Computed values

Within DFT (r2SCAN), the V_Al–Br complex in AlNi (No. 221) (remark: not checked against measurements; the small cell strains the interstitial, raising its energy; the lone vacancy reconstructs, with one Ni atom moved from its own site to a site of Al) is found to have a log10 of the vacancies per host atom needed to trap half of the Br (100 °C) of -74.6, a log10 of the vacancies per host atom needed to trap half of the Br (400 °C) of -41.1 and a log10 of the vacancies per host atom needed to trap half of the Br (800 °C) of -25.6.